Simulation summary

r2SCAN predicts that monoclinic Al3GaPd2Sc2 in Cm has a g(E_F) of 0.42 per eV per atom.
r2SCAN predicts that orthorhombic Ga2CuPd8 in Immm has a g(E_F) of 0.54 per eV per atom.
r2SCAN predicts that monoclinic Sc4As2SeS in P2/m has a g(E_F) of 0.40 per eV per atom.
r2SCAN gives TbIrIn in P-62m a g(E_F) of 0.62 per eV per atom.
r²SCAN+rVV10 predicts that monoclinic Rb8O5 in C2/m has a g(E_F) of 0.63 per eV per atom.
r²SCAN+U gives Cu4CoBr6F in Cm a g(E_F) of 0.70 per eV per atom.
r2SCAN predicts that tetragonal Zn2Pd4TiMg in P4/mmm has a g(E_F) of 0.51 per eV per atom.
r2SCAN predicts that W2MoNiB3 in Cmcm has a g(E_F) of 0.29 per eV per atom.